Computed values

RPBE//rev-vdW-DF2 predicts that the reaction Ir(C2H4)2(Cp)* + O* → Ir(cyclo[CCHCHCHCH])(C2H4)2* + OH* on Ir(100) (remark: a lower minimum lies just before the saddle; DFT didn't follow the whole path) has an activation energy E_a (reference: reactants adsorbed separately) of 0.37 eV. r2SCAN+rVV10//rev-vdW-DF2 gives the reaction Rh(C2H4)2(Cp)* + O* → Rh(cyclo[CCHCHCHCH])(C2H4)2* + OH* on Rh(100) (remark: the same calculation in rev-vdW-DF2 missed its lab check; an adsorbate's ring lies on the surface, and has nearly left its metal) an activation energy E_a (reference: reactants adsorbed separately) of 1.18 eV. rev-vdW-DF2 predicts that the reaction W(C2H5)Cl5* + H* → WCl5* + C2H6* on W(110) (remark: this method missed its lab check; only an estimate, as no saddle converged) has an activation energy E_a (reference: reactants adsorbed separately) of 0.08 eV. r2SCAN+rVV10//rev-vdW-DF2 predicts that the reaction Cu(hfac)* + H* → Cu* + Hhfac* on Al/Cu-terminated η2-CuAl(001) (axes b < c < a) (Hhfac: hexafluoroacetylacetone (enol), hfac: hexafluoroacetylacetonate) (remark: the same calculation in rev-vdW-DF2 missed its lab check; the saddle is only one stage's, and another may be higher; DFT didn't follow the whole path) has an activation energy E_a (reference: reactants adsorbed separately) of 1.51 eV. RPBE//rev-vdW-DF2 predicts that the reaction Ti(CH3)2Cp2* + H* → Ti(CH3)2(Cp)* + CpH* on N/Ti-terminated TiN(100) (remark: only an estimate, as no saddle converged) has an activation energy E_a (reference: reactants adsorbed separately) of 2.48 eV. rev-vdW-DF2 predicts that the reaction Ru(EtCp)(dmpd)* + O* → Ru(CH3C(CH)CHC(CH2)CH3)(EtCp)* + OH* on Ru(10-15) precovered with 5.9 O per nm² (1.69 nm² cell, dmpd: 2,4-dimethylpentadienyl) (remark: this method missed its lab check on clean surfaces' barriers; the layer rearranges into a higher form than its reference, and a lower one may exist; the barrier may be far too high, as the path may not begin at the reactant's lowest pose; the search may have missed a lower arrangement of the layer) has an activation energy E_a (reference: reactants adsorbed separately) of 2.04 eV. RPBE//rev-vdW-DF2 predicts that the reaction Ti(N(CH3)2)4* + H* → Ti(N(CH3)2)3* + HN(CH3)2* on Si/Ti-terminated Ti5Si3(0001) (remark: the program warned about an electronic state; an H atom lies under the surface at this top, so a lower path may exist; a much lower path may exist; only an estimate, as no saddle converged) has an activation energy E_a (reference: reactants adsorbed separately) of 2.12 eV. rev-vdW-DF2 gives the reaction Hf(CH3O)(MeCp)2(CH3)(NH)* + H* → Hf(CH3O)(MeCp)2(NH)* + CH4* on Hf/N-terminated HfN(100) (remark: this method missed its lab check; a much lower path may exist) an activation energy E_a (reference: reactants adsorbed separately) of 2.20 eV. optB88-vdW//rev-vdW-DF2 gives the elementary step Mo(OH)Cl4* + H* → MoCl4* + H2O* on β-Mo2N(001) with mixed Mo/N termination (remark: the same calculation in rev-vdW-DF2 missed its lab check; only an estimate, as no saddle converged) an activation energy E_a (reference: reactants adsorbed separately) of 1.80 eV. RPBE//rev-vdW-DF2 gives the reaction AlH3F* + ZrF3* → ZrHF3* + AlH2F* on Al-terminated D023-ZrAl3(110) an activation energy E_a (reference: reactants adsorbed separately) of 0.17 eV. r2SCAN+rVV10//rev-vdW-DF2 predicts that CCHCH2CHCCHCHC* + O* → CCHCHCHCCHCHC* + OH* on Pt(111) (remark: the same calculation in rev-vdW-DF2 missed its lab check) has an activation energy E_a (reference: reactants adsorbed separately) of 1.82 eV. optB88-vdW//rev-vdW-DF2 gives the reaction MoH2(EtCp)2* + O* → MoH2(cyclo[C(CHCH3)CHCHCHCH])(EtCp)* + OH* on Mo(110) precovered with 9.1 O per nm² (A = 1.75 nm²) (remark: the same calculation in rev-vdW-DF2 missed its lab check on clean surfaces' barriers; an adsorbate's ring lies on the surface, and has nearly left its metal; a lower minimum lies just before the saddle) an activation energy E_a (reference: reactants adsorbed separately) of 1.28 eV.